Calculated properties

Formula, System, Theory, Remark, Specific resistance added to the clean boundary's [fΩ m²], Specific resistance [fΩ m²], Mean electron reflection probability [%], Landauer conductance per area [×10¹⁵ S/m²]
"grain-boundary Ru in fcc Cu (Σ13 symmetric tilt, plane (320), axis [001])", "on Cu sites, solute coverage 1.45 atoms/nm²", PBEsol + Landauer transport, the same calculation in r2SCAN missed its lab check on pure metals' clean boundaries; what a magnetic solute adds depends strongly on the functional; the functionals differ on the solute's moment; may not be converged; its magnetic state is unsure, 0.179, 0.295, 25.6, 0.8681